Calculated properties

Q: What does r2SCAN+rVV10 with independent particles and HSE06's gap, at 589 nm give for triclinic Tl4Y7UCl28 in P1 (gap: HSE06, wavelength: 589, thickness: 500)?
A: The n at 589 nm (for ħω < direct E_g) is 1.90 and the birefringence at 589 nm (if below the direct band gap) is 0.059.